{"formula": "free-standing HfO2 slab (parent phase: non-polar orthorhombic Pbcn, orientation: (100), cation layers: 2)", "case": "indexed with a = 4.9 Å, b = 5.7 Å, c = 5.2 Å, no adsorbates", "xc": "LDA on r²SCAN+rVV10 geometries", "remark": "not checked against measurements; the film left that phase as it relaxed, and what it became depends on the search", "excess energy per surface area (mean of both faces, relative to the crystal) [J/m²]": 1.501, "energy relative to the bulk monoclinic (P21/c) phase [meV per cation]": 1576.3, "magnitude of the difference between its faces' vacuum levels [eV]": 0.00}
{"formula": "a free-standing (001) film of 5 cation layers cut from polar orthorhombic (Pca21) Hf0.5Zr0.5O2", "case": "polar axis c, Hf and Zr in alternate planes, bare, faces named by its polarization as cut", "xc": "r²SCAN+rVV10", "remark": "not checked against measurements; the film left that phase as it relaxed, and what it became depends on the search", "excess energy per surface area (mean of both faces, relative to the crystal) [J/m²]": 1.903, "energy relative to the bulk monoclinic (P21/c) phase [meV per cation]": 667.4, "vacuum level at the polarization's positive face minus that at its negative face [eV]": 0.05}
{"formula": "substrate-free ZrO2 film with a thickness of 6 cation layers, cut parallel to the (101) plane of the polar Pca21 crystal", "case": "c as the polar axis, unpassivated", "xc": "r²SCAN+rVV10", "remark": "not checked against measurements; includes the effect of the field from its faces' net charge; it may have no barrier to the lower form; only metastable", "excess energy per surface area (mean of both faces, relative to the crystal) [J/m²]": 2.054, "energy relative to the bulk monoclinic (P21/c) phase [meV per cation]": 827.0, "energy above the lowest structure found for this film [meV per cation]": 32}